First-principles data

| compound | system | theory | remark | formation energy with Fermi level at valence band top (charge +1) [eV] | formation energy with Fermi level in mid gap [eV] |
|---|---|---|---|---|---|
| tetragonal ZrO$_2$ | lithium interstitial (Li$_\text{i}$), best-case growth conditions for incorporation, μ_Li = -0.64 eV with the elemental standard state as zero | r2SCAN with HSE06 band edges | a lower state may be missing; not checked against measurements | -3.14 | -0.28 |